Calculated properties

Task: estimate the r²SCAN+rVV10 result for a surface Mo atom (bonded to 10 Mo, and to 2 C and Co of the adsorbate; 0.1 Å below the adsorbate-free surface's top heavy atom) beside intact adsorbed CoCp(CO)2 on pristine Mo(110) (areal coverage of 0.89 per square nanometer).
Answer: min. Mo-Mo bond distance 2.63 Å, maximum Mo–Mo bond length 3.18 Å, bond length between surface Mo and adsorbate C 2.09 Å and bond length between surface Mo and adsorbate Co 2.59 Å